Computed values

With r²SCAN, we obtain for SmCuCd (space group P-62m, hexagonal) a root mean square Fermi speed of 0.43 ×10⁶ m/s, a coupling weighted logarithmic mean phonon energy of 9.7 meV, a coupling weighted root mean square phonon energy of 11 meV, a lambda times mean square phonon energy of 64 meV², a phonon energy below which half of lambda lies of 9.7 meV and a highest phonon energy of 23 meV.
Calculations on TaPt3 (space group Pmmn, orthorhombic) with PBEsol+SOC yield a root mean square Fermi speed of 0.33 ×10⁶ m/s, a coupling weighted logarithmic mean phonon energy of 13 meV, a coupling weighted root mean square phonon energy of 15 meV, a lambda times mean square phonon energy of 81 meV², a phonon energy below which half of lambda lies of 14 meV and a highest phonon energy of 23 meV.
Calculations on TaSiAs (space group P4/nmm, tetragonal) with r²SCAN yield a root mean square Fermi speed of 0.45 ×10⁶ m/s, a states of both spins at Fermi level of 0.23 per eV per atom, an electron phonon coupling lambda of 0.28, a transport electron phonon coupling of 0.31, a phonon energy below which half of the transport coupling lies of 20 meV and a phonon energy below which half of the resistivity at 77 K lies of 14 meV.
Calculations on Au2InGa2 (space group P63/mmc, hexagonal) with r²SCAN yield a root mean square Fermi speed of 1.03 ×10⁶ m/s, a coupling weighted logarithmic mean phonon energy of 8.9 meV, a coupling weighted root mean square phonon energy of 12 meV, a lambda times mean square phonon energy of 70 meV², a phonon energy below which half of lambda lies of 8.0 meV and a highest phonon energy of 23 meV.
With PBEsol+SOC, we obtain for BaCuSn2 (space group Cmcm, orthorhombic) a root mean square Fermi speed of 0.60 ×10⁶ m/s, a coupling weighted logarithmic mean phonon energy of 8.1 meV, a coupling weighted root mean square phonon energy of 10 meV, a lambda times mean square phonon energy of 49 meV², a phonon energy below which half of lambda lies of 8.3 meV and a highest phonon energy of 23 meV.
Calculations on Cu3Au-type TiIr3 with r²SCAN yield a root mean square Fermi speed of 0.52 ×10⁶ m/s, a coupling weighted logarithmic mean phonon energy of 18 meV, a coupling weighted root mean square phonon energy of 20 meV, a lambda times mean square phonon energy of 170 meV², a phonon energy below which half of lambda lies of 18 meV and a highest phonon energy of 34 meV.
With r²SCAN, we obtain for Hf2GaN (space group P63/mmc) a root mean square Fermi speed of 0.63 ×10⁶ m/s, a coupling weighted logarithmic mean phonon energy of 17 meV, a coupling weighted root mean square phonon energy of 27 meV, a lambda times mean square phonon energy of 280 meV², a phonon energy below which half of lambda lies of 16 meV and a highest phonon energy of 68 meV.
With r²SCAN, we obtain for La3Mg3Pt2Cu (space group P-62m, hexagonal) a root mean square Fermi speed of 0.41 ×10⁶ m/s, a coupling weighted logarithmic mean phonon energy of 10 meV, a coupling weighted root mean square phonon energy of 13 meV, a lambda times mean square phonon energy of 79 meV², a phonon energy below which half of lambda lies of 9.7 meV and a highest phonon energy of 32 meV.
With r²SCAN, we obtain for Sc3InO (space group Pm-3m, cubic) a root mean square Fermi speed of 0.35 ×10⁶ m/s, a coupling weighted logarithmic mean phonon energy of 25 meV, a coupling weighted root mean square phonon energy of 29 meV, a lambda times mean square phonon energy of 300 meV², a phonon energy below which half of lambda lies of 27 meV and a highest phonon energy of 56 meV.
With r²SCAN, we obtain for CsCl-type MgAu a root mean square Fermi speed of 1.43 ×10⁶ m/s, a coupling weighted logarithmic mean phonon energy of 8.1 meV, a coupling weighted root mean square phonon energy of 14 meV, a lambda times mean square phonon energy of 73 meV², a phonon energy below which half of lambda lies of 6.9 meV and a highest phonon energy of 34 meV.
Calculations on Cu3SbSe4 (space group I-42m, tetragonal) with PBEsol+SOC yield a root mean square Fermi speed of 0.37 ×10⁶ m/s, a states of both spins at Fermi level of 0.30 per eV per atom, an electron phonon coupling lambda of 0.27, a transport electron phonon coupling of 0.27, a phonon energy below which half of the transport coupling lies of 8.8 meV and a phonon energy below which half of the resistivity at 77 K lies of 7.8 meV.
With r²SCAN, we obtain for beta-LiSn a root mean square Fermi speed of 0.91 ×10⁶ m/s, a coupling weighted logarithmic mean phonon energy of 11 meV, a coupling weighted root mean square phonon energy of 16 meV, a lambda times mean square phonon energy of 120 meV², a phonon energy below which half of lambda lies of 9.4 meV and a highest phonon energy of 36 meV.
Calculations on Ti2GeC MAX phase (space group P63/mmc) with r²SCAN yield a root mean square Fermi speed of 0.51 ×10⁶ m/s, a coupling weighted logarithmic mean phonon energy of 25 meV, a coupling weighted root mean square phonon energy of 36 meV, a lambda times mean square phonon energy of 470 meV², a phonon energy below which half of lambda lies of 28 meV and a highest phonon energy of 82 meV.